Computed values

silicon-I, defect pair of an Au substitutional and an interstitial Fe atom, charge -1, spin 2, about Cs symmetry, nucleus: Si with 3 Si at 2.33 to 2.34 Å, 1 Au at 2.41 Å and 1 Fe at 2.88 Å, 2.88 Å from the atom with the most spin by PBEsol on HSE06 geometries (remark: the ground state is unsure; another electronic state than HSE06's; not a gapped ground state in this method; the isotropic part lacks core polarization) => isotropic ²⁹Si hyperfine coupling a -11.7 MHz, axial ²⁹Si hyperfine coupling b (A∥ = a + 2b) -1.50 MHz
3C-silicon carbide (space group F-43m), defect pair of a C-on-Si antisite defect and O on the C site, 3C polytype, charge +1, spin 1/2, about C3v symmetry, nucleus: Si with 4 C at 1.87 to 1.92 Å, 2.67 Å from the atom with the most spin, mean of 3 alike by r²SCAN on HSE06 geometries (remark: the isotropic part lacks core polarization) => isotropic ²⁹Si hyperfine coupling a -49.1 MHz, axial ²⁹Si hyperfine coupling b (A∥ = a + 2b) -3.34 MHz